DFT (r2SCAN) run on Ta3MoN2 in P-3m1, P-3m1 order with 25% unlike pairs finished: DOS near EF (about ±0.4 eV) = 0.519 states/eV per atom, ΔE relative to the P3m1 configuration = 1.066 meV per atom
EAM (force field) run on Al3CuNi3 in R3m (remark: doubtful: it relaxed to a cell whose proportions differ from the given one's by over 8%) finished: elastic constant C44 = 30.19 GPa, ν_VRH = 0.307, longitudinal sound velocity vl (polycrystalline) = 4.381 km s⁻¹, speed of sound (shear waves, polycrystal) = 2.314 km s⁻¹, θD^el = 323.9 K
DFT (r2SCAN) run on Y2Mg in I4/mmm finished: theoretical E_gap = 0.00 eV
HSE06+D3 run on CH4N2O in Pnma (remark: doubtful: two programs disagree under rVV10) finished: unit cell dimension a = 7.566 angstrom
SevenNet-l3i5 (machine-learned potential) run on Ni6Hf7 in R-3m finished: minimum optical phonon frequency ω_min at the Γ point (imaginary modes negative) = 19.50 cm^-1
DFT (PBEsol) run on Zn3SeTe2 in C222, +1.5% biaxial strain in the (001) plane finished: average volume per atom = 23.7 Å3/atom
HSE06+D3 run on C4H10N2O2 in Pnma, +1.6% biaxial strain in the (100) plane, other dimensions held finished: theoretical E_gap = 6.12 eV
BEEF-vdW run on TiCuAgF8 in P3m1, at 8 GPa (remark: doubtful) finished: DOS near EF (about ±0.4 eV) = 0.523 states/eV per atom, highest spin magnetic moment among all atomic sites = 0.285 μB
EAM (force field) run on Cu8Ag in R-3 finished: GH = 20.78 GPa, Young's modulus (Voigt–Reuss–Hill average) = 58.81 GPa, ΔE (vs. I4/mmm phase) = 13.85 meV per atom, ν_VRH = 0.415, longitudinal sound velocity vl (polycrystalline) = 3.976 km s⁻¹, speed of sound (shear waves, polycrystal) = 1.515 km s⁻¹
DFT (PBEsol) run on Ni3Zr2Si4 in P-3m1 (remark: doubtful: the average over energy may be far from the value at the Fermi level itself, and can even change the other way) finished: DOS near EF (about ±0.2 eV) = 0.441 states/eV per atom
hybrid DFT (HSE06) run on In3MgCa3Sr in R-3m, R-3m site ordering, fraction of unlike pairs = 25% finished: DOS near EF (about ±0.4 eV) = 0.425 states/eV per atom
hybrid DFT (HSE06) run on SbGaS2Se in Cm finished: formation enthalpy = -0.40 eV atom⁻¹
BLYP run on CdI2, 2D form (remark: doubtful: the result may have an error that comes from the set-up or the analysis) finished: average two-dimensional elastic modulus E2D = 6.590 N/m
AM05 run on Y3Zn2Ga in P-3m1, +2.4% biaxial strain in the (0001) plane finished: theoretical E_gap = 0.00 eV
PET-MAD-S 1.6 (machine-learned potential) run on BiAg2Pd5 in I4/mmm finished: minimum optical phonon frequency ω_min at the Γ point (imaginary modes negative) = 77.92 cm^-1
hybrid DFT (HSE06) run on CaCuP in Amm2 finished: formation enthalpy = -0.91 eV atom⁻¹
optB88-vdW run on ZrTiSe2Te2 in P3m1 finished: theoretical E_gap = 0.00 eV
MACE-MPA-0 (machine-learned potential) run on Cr2C in I4/mcm finished: average volume per atom = 8.7 Å3/atom
PET-OMAD-S (machine-learned potential) run on Sn3In8 in C2/m finished: bulk modulus = 43 GPa
rev-vdW-DF2 run on AlBNSb in P3m1, at p = 4 GPa finished: average volume per atom = 14.4 Å3/atom
DFT (r2SCAN) run on Y4Ce4Ba in I4/mmm finished: average volume per atom = 32.6 Å3/atom
optB88-vdW run on CuRbF6 in R-3m finished: theoretical E_gap = 0.22 eV
hybrid DFT (HSE06) run on Sc2O2Se in P-3m1, on the lattice of Tm2O2Se finished: theoretical minimum vertical band gap = 2.489 eV
DFT (PBEsol) run on MgLa2BaS5 in I4/mcm, -2% [110] uniaxial strain finished: average volume per atom = 23.7 Å3/atom